DFT results

single W adatom on clean α-Al2O3(0001) by r2SCAN+rVV10 -> shortest interatomic distance to O at the top of the lowest hopping barrier 2.12 Å, perpendicular height at the transition state for the most favourable hop, referenced to the clean surface's highest atom 1.65 Å, net atomic charge from Bader analysis at the saddle of the easiest hop 0.15 e, unsigned Hirshfeld spin moment of the adatom in the transition state for the easiest hop 3.60 μ_B